First-principles data

ordered GaTe₀.₂₅Se₀.₇₅ (P3m1)
functional: r2SCAN+D4
volume: 26.1 Å³/atom

WSi (P6̄m2)
functional: r2SCAN
volume: 14.8 Å³/atom